DFT results

According to r2SCAN, the (001) surface of Mg5O4Te (space group P-421m) has a surface energy σ of 0.04 J/m².